Simulation summary

Crystal & Case & Functional & Remark & E_HOMO − E_HOMO(polar Pca2_1 film), anion-aligned [eV] & E_CBM − E_CBM(polar Pca21 film), aligned at the anions [eV] \\
\hline
ZrO2 in the monoclinic P21/c phase & epitaxial constraint: polar phase (111), biaxial strain +2%, orientation chosen by lowest energy for this phase & HSE06 on r2SCAN+rVV10 geometries & not checked against measurements & -0.21 & -0.20 \\
polar orthorhombic (Pca21) HfO2 with Sr on 3.12% of the cation sites and compensating vacancies on 1.56% of the O sites & clamped to the polar phase's (111) plane at +1% biaxial strain, in its own lowest orientation, one quasi-random Hf31SrO63 cell & HSE06 on r2SCAN+rVV10 geometries & not checked against measurements & 0.00 & 0.00 \\
P42/nmc tetragonal HfO2, Mg on 3.12% of cation sites, compensating O vacancies on 1.56% of O sites & on a (111) polar-phase template at +2% epitaxial strain, in its own energetically favored orientation, one Hf31MgO63 quasirandom configuration & HSE06 on r2SCAN+rVV10 geometries & not checked against measurements; the tetragonal cell is distorted, and is tetragonal only on average & 0.04 & 0.42 \\
La-doped monoclinic Hf0.5Zr0.5O2 (P21/c) with La on 6.25% of cation sites and charge-compensating vacancies on 1.56% of O sites & on a (001) polar-phase template at -2% epitaxial strain, in its own energetically favored orientation, one Hf15Zr15La2O63 quasirandom configuration & HSE06 on r2SCAN+rVV10 geometries & not checked against measurements & -0.02 & -0.07 \\
non-ferroelectric orthorhombic HfO2 with Pbcn symmetry & epitaxial constraint: polar phase (101), biaxial strain +2%, orientation chosen by lowest energy for this phase & HSE06 on r2SCAN+rVV10 geometries & not checked against measurements & -0.45 & 0.25 \\
polar orthorhombic (Pca21) Hf0.5Zr0.5O2 with Gd on 6.25% of the cation sites and compensating vacancies on 1.56% of the O sites & clamped to the polar phase's (111) plane at -2% biaxial strain, in its own lowest orientation, one quasi-random Hf15Zr15Gd2O63 cell & HSE06 on r2SCAN+rVV10 geometries & not checked against measurements; 4f levels left out & 0.00 & 0.00 \\
orthorhombic antipolar Hf0.5Zr0.5O2 (space group No. 61, Pbca) containing scandium on 6.25% of its cation sites and charge-balancing oxygen vacancies on 1.56% of its O sites & on a (111) polar-phase template at -2% epitaxial strain, in its own energetically favored orientation, one Hf15Zr15Sc2O63 quasirandom configuration & HSE06 on r2SCAN+rVV10 geometries & not checked against measurements & -0.09 & -0.05 \\
Al-doped monoclinic HfO2 (P21/c) with Al on 6.25% of cation sites and charge-compensating vacancies on 1.56% of O sites & on a (111) polar-phase template at +2% epitaxial strain, in its own energetically favored orientation, one Hf30Al2O63 quasirandom configuration & HSE06 on r2SCAN+rVV10 geometries & not checked against measurements & -0.11 & 0.07 \\
P42/nmc tetragonal ZrO2, Al on 6.25% of cation sites, compensating O vacancies on 1.56% of O sites & on a (111) polar-phase template at 0% epitaxial strain, in its own energetically favored orientation, one Zr30Al2O63 quasirandom configuration & HSE06 on r2SCAN+rVV10 geometries & not checked against measurements & -0.12 & 0.12 \\
HfO2 (Pca2₁) doped with Ti at 6.25% of the cation sublattice & on a (111) polar-phase template at -3% epitaxial strain, in its own energetically favored orientation, one Hf30Ti2O64 quasirandom configuration & HSE06 on r2SCAN+rVV10 geometries & not checked against measurements & -0.01 & 0.00 \\
orthorhombic antipolar ZrO2 (space group No. 61, Pbca) containing scandium on 6.25% of its cation sites and charge-balancing oxygen vacancies on 1.56% of its O sites & on a (111) polar-phase template at -2% epitaxial strain, in its own energetically favored orientation, one Zr30Sc2O63 quasirandom configuration & HSE06 on r2SCAN+rVV10 geometries & not checked against measurements & -0.09 & -0.09 \\
polar orthorhombic (Pca21) ZrO2 with Gd on 6.25% of the cation sites and compensating vacancies on 1.56% of the O sites & clamped to the polar phase's (111) plane at +2% biaxial strain, in its own lowest orientation, one quasi-random Zr30Gd2O63 cell & HSE06 on r2SCAN+rVV10 geometries & not checked against measurements; 4f levels left out & 0.00 & 0.00 \\
tetragonal (P42/nmc) ZrO2 with Sr on 3.12% of the cation sites and compensating vacancies on 1.56% of the O sites & clamped to the polar phase's (001) plane at -2% biaxial strain, in its own lowest orientation, one quasi-random Zr31SrO63 cell & HSE06 on r2SCAN+rVV10 geometries & not checked against measurements & -0.01 & 0.28 \\
polar Pca2₁ phase of Hf0.5Zr0.5O2 with 6.25 cat.% Ga and compensating vacancies on 1.56% of O sites & on a (001) polar-phase template at 0% epitaxial strain, in its own energetically favored orientation, one Hf15Zr15Ga2O63 quasirandom configuration & HSE06 on r2SCAN+rVV10 geometries & not checked against measurements & 0.00 & 0.00 \\
orthorhombic antipolar Hf0.5Zr0.5O2 (space group No. 61, Pbca) containing magnesium on 3.12% of its cation sites and charge-balancing oxygen vacancies on 1.56% of its O sites & on a (111) polar-phase template at 0% epitaxial strain, in its own energetically favored orientation, one Zr16Hf15MgO63 quasirandom configuration & HSE06 on r2SCAN+rVV10 geometries & not checked against measurements & -0.11 & 0.06 \\
Ti-doped antipolar orthorhombic Pbca Hf0.5Zr0.5O2 with 6.25% of the cation sites occupied by Ti & on a (001) polar-phase template at -1% epitaxial strain, in its own energetically favored orientation, one Hf15Zr15Ti2O64 quasirandom configuration & HSE06 on r2SCAN+rVV10 geometries & not checked against measurements & -0.13 & -0.13 \\